{"compound": "amorphous Si3N4 with 4.3 NH2 and 4.3 NH per nm²", "system": "RuO4 adsorbed on a full inhibitor layer of butanoic acid (bound by nPrCOOH + NH2* → C4H7O2* + NH3; 4.3 per nm²), less one molecule per cell,, 1.16 nm² cell", "method": "rev-vdW-DF2//r2SCAN+rVV10", "remark": "not checked against measurements; one patch of a glass that a learned potential made; the slab has a lower form", "E_ads of the molecule (negative = bound) [eV]": -0.39}
{"compound": "clean ruthenium (0001) surface", "system": "tetrakis(dimethylamido)titanium adsorbed on a full inhibitor layer of acetylacetone (enol) (bound by Hacac → C5H7O2* + ½ H2; 2.5 per nm²), less one molecule per cell,, 1.57 nm² cell", "method": "r2SCAN+rVV10", "remark": "not checked against measurements", "E_ads of the molecule (negative = bound) [eV]": -1.00}